Q: What does SG4 give for Al4Hf2ZrC6 [R-3m]?
A: The density of states N(E) averaged over approximately EF ± 0.4 eV is 0.136 states/eV per atom.

Q: What does DFT (r2SCAN) give for a neutral Cu vacancy (site 2 of 5) in NiCu7 [P2/m] (32-atom cell)?
A: The density of states N(E) averaged over approximately EF ± 0.4 eV is 0.437 states/eV per atom.

Task: estimate the r²SCAN+rVV10 result for a substitutional manganese impurity at the niobium site (Mn_Nb) (12-fold site) in Nb3B2 [P4/mbm, No. 127] (8.33% Mn substitution).
Answer: density of states N(E) averaged over approximately EF ± 0.4 eV 0.324 states/eV per atom

Q: What does N12 give for WPt2Cu [P4/mmm, No. 123]?
A: The density of states N(E) averaged over approximately EF ± 0.4 eV is 0.509 states/eV per atom.

Task: estimate the r²SCAN+SOC result for a neutral calcium-on-palladium antisite (Ca_Pd) in Ca3Pd2As4 [C2/m, No. 12] (36-atom supercell).
Answer: density of states N(E) averaged over approximately EF ± 0.4 eV 0.256 states/eV per atom

Task: estimate the DFT (r2SCAN) result for neutral interstitial hydrogen (H_i) in La3Ti4O12 [Amm2, No. 38] (38-atom supercell).
Answer: density of states N(E) averaged over approximately EF ± 0.4 eV 0.302 states/eV per atom

Task: estimate the hybrid DFT (HSE06) result for HfSi2 (hafnium disilicide) [C2/c, No. 15].
Answer: density of states N(E) averaged over approximately EF ± 0.4 eV 0.213 states/eV per atom

Task: estimate the hybrid DFT (HSE06) result for a neutral vacancy on the zirconium sublattice (V_Zr) in ZrPd2Sb [P63/mmc, No. 194] (32-atom supercell).
Answer: density of states N(E) averaged over approximately EF ± 0.4 eV 0.464 states/eV per atom

Q: What does DFT (r2SCAN) give for Cs2NbCl4Br2 [I4/mmm, No. 139]?
A: The density of states N(E) averaged over approximately EF ± 0.4 eV is 0.838 states/eV per atom, the isotropic shear modulus μ (Hill approximation) is 6.53 GPa, the Young's modulus E in the Hill approximation is 16.68 GPa, the C11 is 23.53 GPa, the C12 is 6.10 GPa and the C13 is 8.98 GPa.

Q: What does DFT (PBEsol) give for a substitutional lead impurity at the arsenic site (Pb_As) in La4BiAs2 [P21/m, No. 11] (1 out of 8)?
A: The density of states N(E) averaged over approximately EF ± 0.4 eV is 0.763 states/eV per atom.

Q: What does DFT-LDA give for a neutral vacancy on the yttrium sublattice (V_Y) (site 3 of 4) in Y5Ga3 [C2/m, No. 12] (32-atom supercell)?
A: The density of states N(E) averaged over approximately EF ± 0.4 eV is 1.049 states/eV per atom.

Task: estimate the DFT (PBEsol) result for Lu substituting for Hf (site 2 of 4) in Hf4S3Se4Te [P3m1] (1 in 12).
Answer: density of states N(E) averaged over approximately EF ± 0.4 eV 0.171 states/eV per atom

Q: What does optB86b-vdW give for neutral interstitial hydrogen (H_i) in Mg14GaSn [Amm2, No. 38] (32-atom supercell)?
A: The density of states N(E) averaged over approximately EF ± 0.4 eV is 0.383 states/eV per atom.

Q: What does DFT (r2SCAN) give for a substitutional silicon impurity at the aluminum site (Si_Al) (next to 1 Ir, 1 Ni and 6 Rh) in IrRh2Ni2Al5 [R3m, No. 160] (5% Si substitution)?
A: The density of states N(E) averaged over approximately EF ± 0.4 eV is 0.386 states/eV per atom.

Q: What does TASK give for a neutral arsenic-on-zinc antisite (As_Zn) in LaAuZnAs2 [P3m1, No. 156] (45-atom supercell)?
A: The density of states N(E) averaged over approximately EF ± 0.4 eV is 0.135 states/eV per atom.

Task: estimate the DFT (r2SCAN) result for Ti2O3 (titanium sesquioxide) [Pbcn, No. 60].
Answer: density of states N(E) averaged over approximately EF ± 0.4 eV 0.525 states/eV per atom

Task: estimate the HISS result for Be7FeCu8 [Fd-3m, No. 227] (long dopant–dopant distance) (remark: doubtful: the run may have ended in a false, metastable or unconverged electronic or spin state).
Answer: density of states N(E) averaged over approximately EF ± 0.4 eV 0.236 states/eV per atom, spin polarization around the Fermi energy -12.30 %, net μ_spin per cell 6.476 Bohr magnetons and largest single-site spin moment (m_max) 3.251 Bohr magnetons

Q: What does optB88-vdW give for a substitutional scandium impurity at the hafnium site (Sc_Hf) (site 3 of 3) in Hf5In [P4/mmm, No. 123] (1 out of 20)?
A: The density of states N(E) averaged over approximately EF ± 0.4 eV is 1.089 states/eV per atom.

Task: estimate the hybrid DFT (HSE06) result for a substitutional sulfur impurity at the nitrogen site (S_N) (site 1 of 4) in InAl2N2As [Cm, No. 8] (1 out of 12).
Answer: density of states N(E) averaged over approximately EF ± 0.4 eV 0.066 states/eV per atom

Task: estimate the DFT (PBEsol) result for SrCu2O3 [Cmmm, No. 65].
Answer: density of states N(E) averaged over approximately EF ± 0.4 eV 0.300 states/eV per atom

Q: What does HISS give for In3Te [R-3m, No. 166]?
A: The density of states N(E) averaged over approximately EF ± 0.4 eV is 0.361 states/eV per atom.

Q: What does SG4 give for a neutral vacancy on the copper sublattice (V_Cu) in CuNiIrS4 [Imma, No. 74] (28-atom supercell)?
A: The density of states N(E) averaged over approximately EF ± 0.4 eV is 0.516 states/eV per atom.

Q: What does MS0 give for a neutral calcium-on-palladium antisite (Ca_Pd) in Ca2Pd3Si [R-3m, No. 166] (24-atom supercell)?
A: The density of states N(E) averaged over approximately EF ± 0.4 eV is 0.385 states/eV per atom.

Task: estimate the hybrid DFT (HSE06) result for Mg5ZnSc3As6 [R3, No. 146].
Answer: density of states N(E) averaged over approximately EF ± 0.4 eV 0.302 states/eV per atom